{"formula": "MnRu2As", "sg": "No. 123", "case": "120° spin spiral", "xc": "rVV10", "remark": "doubtful", "E − E(FM start) [meV per Mn atom]": 71.66}
{"formula": "MnSnGe", "sg": "No. 107", "case": "90° spin spiral", "xc": "LDA", "remark": "doubtful", "E − E(FM start) [meV per Mn atom]": 44.39}
{"formula": "MnRh3Ga2", "sg": "No. 164", "case": "↑↓↑↓ spin order", "xc": "WC", "remark": "doubtful", "E − E(FM start) [meV per Mn atom]": 19.70}
{"formula": "MnReIr8", "sg": "No. 83", "case": "120° spin spiral", "xc": "r2SCAN", "remark": "doubtful", "E − E(FM start) [meV per Mn atom]": 11.38}
{"formula": "Mn2N", "sg": "No. 162", "case": "uud spin arrangement", "xc": "AM05", "remark": "doubtful: it includes the strain energy of another functional's geometry", "E − E(FM start) [meV per Mn atom]": -12.51}
{"formula": "ZrMn4In", "sg": "F-43m", "case": "spins up-up-down-down", "xc": "r2SCAN", "remark": "doubtful", "E − E(FM start) [meV per Mn atom]": 27.57}
{"formula": "MnSnSe4", "sg": "No. 10", "case": "↑↑↓↓ spin order", "xc": "r2SCAN+rVV10", "remark": "doubtful", "E − E(FM start) [meV per Mn atom]": 29.76}
{"formula": "ZrMnGe", "sg": "No. 189", "case": "uud spin arrangement", "xc": "r2SCAN", "remark": "doubtful", "E − E(FM start) [meV per Mn atom]": 201.6}
{"formula": "ordered Hf0.5Zr0.5Mn2", "sg": "No. 216", "case": "noncoplanar tetrahedral spin state", "xc": "WC", "remark": "doubtful: it includes the strain energy of another functional's geometry", "E − E(FM start) [meV per Mn atom]": 31.00}
{"formula": "MnPd5As", "sg": "No. 123", "case": "uud spin arrangement", "xc": "LDA", "remark": "doubtful", "E − E(FM start) [meV per Mn atom]": 81.81}
{"formula": "MnSb4Se7", "sg": "C2/m", "case": "spins up-up-down", "xc": "sX-LDA", "remark": "doubtful", "E − E(FM start) [meV per Mn atom]": 1.332}
{"formula": "TaMnRhPt", "sg": "No. 47", "case": "uud spin arrangement", "xc": "PBEsol", "remark": "doubtful", "E − E(FM start) [meV per Mn atom]": 54.30}